Calculated properties

Q: What does r2SCANh give for ordered CdGe$_{0.875}$Si$_{0.125}$P$_2$ (I$\bar{4}$) (no spin)?
A: The volume is 22.2 Å³ per atom.

Task: estimate the DFT-r2SCAN result for CaPt$_3$Ge (P4/nmm).
Answer: volume 18.4 Å³ per atom

Q: What does DFT-r2SCAN give for Sr$_{11}$Lu$_{24}$HgO$_{48}$ (Imm2)?
A: The volume is 14.0 Å³ per atom.

Q: What does r2SCAN+rVV10 give for RhSiS$_3$ (R$\bar{3}$)?
A: The volume is 18.4 Å³ per atom.